Computed values

With rev-vdW-DF2, we obtain for tetradymite Bi2Te2S (applied [11-20]–[0001] shear of +2.4%) an energy relative to the unstrained cell of 1.153 meV/atom and a shear stress of 0.468 GPa.
Calculations on CsZnBiF6 in P312 (-1.5% biaxial strain in the (10-10) plane) with PBEsol yield an energy relative to the unstrained cell of 0.784 meV/atom and a mean in-plane stress, positive in tension of -0.408 GPa.
Calculations on CsRb2BiF6 in R3 (+0.5% biaxial strain in the (0001) plane) with PET-MAD-S 1.6 (machine-learned potential) yield an energy relative to the unstrained cell of 0.155 meV/atom and a mean in-plane stress, positive in tension of 0.220 GPa.
Calculations on trigonal KGeO6I in P312 (under uniaxial strain of +2.4% in the [1-100] direction, other dimensions fixed) with MACE-MPA-0 (machine-learned potential) yield an energy relative to the unstrained cell of 4.538 meV/atom and a uniaxial stress, positive in tension of 3.784 GPa.
With r2SCAN, we obtain for tetragonal In4N2PAs in I-4 ((001) in-plane biaxial strain of +3%, no out-of-plane cell relaxation) an energy relative to the unstrained cell of 21.85 meV/atom and a mean in-plane stress, positive in tension of 5.313 GPa.
Calculations on trigonal TlCdRhCl6 in P312 (under biaxial strain of +0.5% in the (10-10) plane) with PBEsol yield an energy relative to the unstrained cell of 0.123 meV/atom and a mean in-plane stress, positive in tension of 0.142 GPa.
Calculations on TaNiGa in F-43m (+1% biaxial strain in the (001) plane) with PBEsol yield an energy relative to the unstrained cell of 3.061 meV/atom and a mean in-plane stress, positive in tension of 3.177 GPa.
With MEAM (force field), we obtain for B1 AlN (under uniaxial strain of +1.6% in the [111] direction, other dimensions fixed) an energy relative to the unstrained cell of 4.232 meV/atom and a uniaxial stress, positive in tension of 9.760 GPa.
With PBEsol, we obtain for tetragonal LiHg2BSe4 in I-4 (under biaxial strain of +3% in the (001) plane) an energy relative to the unstrained cell of 7.438 meV/atom and a mean in-plane stress, positive in tension of 1.686 GPa.
With GFN1-xTB (tight binding), we obtain for orthorhombic Pb3SeTe2 in Immm ((001) in-plane biaxial strain of +2%, no out-of-plane cell relaxation) an energy relative to the unstrained cell of 15.32 meV/atom and a mean in-plane stress, positive in tension of 4.091 GPa.
With r2SCAN+rVV10, we obtain for cubic spinel CdIn2O4 (under biaxial strain of +1.2% in the (111) plane) an energy relative to the unstrained cell of 2.974 meV/atom and a mean in-plane stress, positive in tension of 2.855 GPa.
Calculations on zinc blende BP (under biaxial strain of -1% in the (110) plane) with BLYP yield an energy relative to the unstrained cell of 3.144 meV/atom and a mean in-plane stress, positive in tension of -4.144 GPa.
With r2SCAN, we obtain for orthorhombic NiGe in Pnma (-2% biaxial strain in the (001) plane) (remark: doubtful) an energy relative to the unstrained cell of 7.706 meV/atom.
With r2SCAN+D4, we obtain for tetragonal Ba2Lu2O5 in P4/mmm ((001) in-plane biaxial strain of +3%, no out-of-plane cell relaxation) an energy relative to the unstrained cell of 27.04 meV/atom and a mean in-plane stress, positive in tension of 7.897 GPa.
Calculations on monoclinic CaTl2I4 in C2/m (under uniaxial strain of -3.6% in the [010] direction, other dimensions fixed) with optB88-vdW (remark: doubtful: it relaxed to a cell whose proportions differ from the given one's by over 8%) yield an energy relative to the unstrained cell of 5.902 meV/atom and a uniaxial stress, positive in tension of -1.371 GPa.
Calculations on monoclinic Ag2HgGeS2Te2 in C2 (-4.5% uniaxial deformation along [010]) with MACE-MPA-0 (machine-learned potential) yield an energy relative to the unstrained cell of 3.081 meV/atom and a uniaxial stress, positive in tension of -0.742 GPa.
With optB88-vdW, we obtain for CO2 in C2 (-3% biaxial strain in the (001) plane, other dimensions held) an energy relative to the unstrained cell of 17.89 meV/atom and a mean in-plane stress, positive in tension of -10.73 GPa.
Calculations on monoclinic Ag2Sc2S3Se in C2 ((001) in-plane biaxial strain of +2%, no out-of-plane cell relaxation) with PET-OMAD-S (machine-learned potential) yield an energy relative to the unstrained cell of 7.252 meV/atom and a mean in-plane stress, positive in tension of 2.337 GPa.
With PBEsol, we obtain for tetragonal CdMg4S4Se in I-4m2 ((110) in-plane biaxial strain of -4.5%, no out-of-plane cell relaxation) an energy relative to the unstrained cell of 38.58 meV/atom and a mean in-plane stress, positive in tension of -6.362 GPa.
Calculations on tetragonal MgCu2GeSe4 in I-42m (under uniaxial strain of +3% in the [001] direction, other dimensions fixed) with r2SCAN yield an energy relative to the unstrained cell of 4.982 meV/atom and a uniaxial stress, positive in tension of 2.309 GPa.
With PET-OMat-S+D3(BJ) (machine-learned potential), we obtain for monoclinic CuF3 in C2/m (under biaxial strain of -0.8% in the (001) plane) an energy relative to the unstrained cell of 0.653 meV/atom and a mean in-plane stress, positive in tension of -1.038 GPa.
With EAM (force field), we obtain for tetragonal PdNi2Al in P4/mmm (-1% uniaxial deformation along [001]) an energy relative to the unstrained cell of 0.178 meV/atom and a uniaxial stress, positive in tension of -0.412 GPa.
With spline MEAM (force field), we obtain for open-framework Si (Si24) (+0.8% uniaxial deformation along [010]) an energy relative to the unstrained cell of 0.513 meV/atom and a uniaxial stress, positive in tension of 0.726 GPa.
With GFN1-xTB (tight binding), we obtain for wurtzite GaP in P63mc ((10-10) in-plane biaxial strain of +3.6%, no out-of-plane cell relaxation) an energy relative to the unstrained cell of 27.77 meV/atom and a mean in-plane stress, positive in tension of 5.029 GPa.